{"compound": "hexagonal vanadium disilicide", "space_group": "P6222", "system": "bound S–vacancy pair, with the vacancy on the Si site,, S next to 5 V and 7 Si", "method": "r2SCAN", "remark": "not checked against measurements", "ZPE-uncorrected E_bind(S_i–vacancy) with attraction taken as positive [eV]": 6.78, "vacancy trapping energy of interstitial sulfur with zero-point correction (positive when trapping is favorable) [eV]": 6.79}
{"compound": "orthorhombic dinickel silicide", "space_group": "Pnma", "system": "bound S–vacancy pair, with the vacancy on the Si site,, S next to 9 Ni", "method": "PBEsol on rescaled r2SCAN geometries", "remark": "not checked against measurements; the small cell strains the interstitial, raising its energy", "ZPE-uncorrected E_bind(S_i–vacancy) with attraction taken as positive [eV]": 4.70, "trapping energy of interstitial sulfur at the vacancy (positive if trapping is favourable, including r2SCAN zero-point energy) [eV]": 4.71}
{"compound": "hexagonal tantalum nitride", "space_group": "P-62m", "system": "bound S–vacancy pair, with the vacancy on the N site,, S next to 5 Ta and 2 N", "method": "RPBE on rescaled r2SCAN geometries", "remark": "not checked against measurements; the small cell strains the interstitial, raising its energy", "ZPE-uncorrected E_bind(S_i–vacancy) with attraction taken as positive [eV]": 3.62, "trapping energy of interstitial sulfur at the vacancy (positive if trapping is favourable, including r2SCAN zero-point energy) [eV]": 3.62}